Formula & Space group & Case & Method & Remark & Result \\
\hline
h-boron nitride & - & nitrogen self-interstitial & DD-RSH-CAM & - & transition level above valence band (+1/0) 1.37 eV; transition level below conduction band (+1/0) 5.37 eV; transition level above valence band (0/-1) 2.98 eV; transition level below conduction band (0/-1) 3.75 eV; transition level above valence band (-1/-3) 4.35 eV; transition level below conduction band (-1/-3) 2.39 eV \\
monoclinic Cu$_2$ZnSiTeS$_3$ & Cm, #8 & promethium on the copper site & HSE06 hybrid DFT & further charges may be stable; 4f levels left out & transition level above valence band (+2/+1) 1.03 eV; transition level below conduction band (+2/+1) 0.82 eV; transition level above valence band (+1/0) 1.59 eV; transition level below conduction band (+1/0) 0.26 eV \\
monoclinic SrGa$_2$Ge$_2$O$_8$ & P2$_1$/c, #14 & aluminum on the germanium site, 4e Wyckoff site, (x, y, z) = (0.06, 0.08, 0.74) & r2SCAN with HSE06 band edges & further charges may be stable & transition level above valence band (0/-1) 2.05 eV; transition level below conduction band (0/-1) 3.10 eV \\
monoclinic Sr$_2$ZnBiP & P2$_1$/m, #11 & carbon on the phosphorus site & HSE06 hybrid DFT & - & transition level above valence band (0/-1) 0.13 eV; transition level below conduction band (0/-1) 0.70 eV \\
gallium mononitride & - & gallium self-interstitial & HSE06 hybrid DFT & - & transition level above valence band (+3/+2) 1.97 eV; transition level below conduction band (+3/+2) 1.23 eV; transition level above valence band (+2/+1) 2.02 eV; transition level below conduction band (+2/+1) 1.17 eV \\
rhombohedral RbTmO$_2$ & R$\bar{3}$m, #166 & vanadium on the thulium site & HSE06 hybrid DFT & 4f levels left out & transition level above valence band (+2/+1) 1.51 eV; transition level below conduction band (+2/+1) 3.65 eV; transition level above valence band (+1/0) 2.51 eV; transition level below conduction band (+1/0) 2.65 eV; transition level above valence band (0/-1) 3.79 eV; transition level below conduction band (0/-1) 1.37 eV \\
monoclinic ordered Ga$_{0.75}$Al$_{0.25}$N & Pm, #6 & nitrogen-site vacancy, site 1a: 0.88 0 0.67 & HSE06 hybrid DFT & further charges may be stable & transition level above valence band (+3/+1) 0.42 eV; transition level below conduction band (+3/+1) 3.30 eV; transition level above valence band (+1/0) 3.34 eV; transition level below conduction band (+1/0) 0.38 eV; transition level above valence band (0/-1) 3.47 eV; transition level below conduction band (0/-1) 0.24 eV \\
hexagonal germanium(IV) oxide & - & hydrogen at an interstitial site adjacent to silicon on the germanium site & PBE0 & the host may rearrange around Si_Ge–H_i(-1) & transition level above valence band (+1/-1) 5.16 eV \\
cubic Li$_3$TlTiS$_4$ & P$\bar{4}$3m, #215 & titanium antisite on the lithium site & DD-RSH-CAM & - & transition level above valence band (+3/+2) 0.09 eV; transition level below conduction band (+3/+2) 4.51 eV; transition level above valence band (+2/+1) 1.60 eV; transition level below conduction band (+2/+1) 3.00 eV; transition level above valence band (+1/0) 2.66 eV; transition level below conduction band (+1/0) 1.94 eV \\
tetragonal Y$_4$Si$_2$O$_7$S$_3$ & I4$_1$/amd, #141 & sulfur antisite on the silicon site & r2SCAN with HSE06 band edges & further charges may be stable & transition level above valence band (+2/0) 1.04 eV; transition level below conduction band (+2/0) 2.49 eV \\
monoclinic BiInTeS$_2$ & P2$_1$/m, #11 & sulfur-site vacancy, 2e Wyckoff site, (x, y, z) = (0.9, 0.25, 0.57) & HSE06 hybrid DFT & further charges may be stable & transition level above valence band (+2/0) 1.22 eV; transition level below conduction band (+2/0) 0.39 eV \\
monoclinic ordered CuAlTe$_{0.5}$S$_{1.5}$ & C2, #5 & hydrogen at an interstitial site & r2SCAN with HSE06 band edges & - & transition level above valence band (+1/0) 0.86 eV; transition level below conduction band (+1/0) 1.52 eV; transition level above valence band (0/-1) 1.21 eV; transition level below conduction band (0/-1) 1.17 eV \\
aluminium antimonide & - & aluminum-site vacancy & HSE06 hybrid DFT & further charges may be stable & transition level above valence band (+1/-1) 0.35 eV; transition level below conduction band (+1/-1) 1.41 eV; transition level above valence band (-1/-2) 0.84 eV; transition level below conduction band (-1/-2) 0.93 eV; transition level above valence band (-2/-3) 1.14 eV; transition level below conduction band (-2/-3) 0.63 eV \\
LuBi3O6 & R-3 & interstitial Lu & HSE06 hybrid DFT & - & transition level above valence band (+3/+1) 2.15 eV; transition level below conduction band (+3/+1) 1.30 eV \\
orthorhombic CaSc$_2$S$_4$ & Pnma, #62 & terbium on the calcium site & r2SCAN with HSE06 band edges & 4f levels left out & transition level above valence band (+1/0) 2.24 eV; transition level below conduction band (+1/0) 0.02 eV \\
baddeleyite-type hafnium(IV) oxide & - & silicon on the hafnium site adjacent to barium on the hafnium site & HSE06 hybrid DFT & the host may rearrange around Ba_Hf–Si_Hf(0) & transition level above valence band (0/-2) 1.90 eV; transition level below conduction band (0/-2) 3.78 eV \\